Simulation summary

Formula & Symmetry & Theory & Remark & Mixing energy relative to Co$_{11}$Si$_5$ and Co$_{11}$Pb$_5$ in the Pm$\bar{3}$m structure [meV atom⁻¹] \\
\hline
PbCo$_{11}$Si$_4$ & No. 221 & DFT-PBEsol & doubtful: the cell and its end members may not have kept one structure & 107.1 \\
Pb$_4$Co$_{11}$Si & No. 221 & DFT (LDA) & doubtful: the cell and its end members may not have kept one structure & 45.00 \\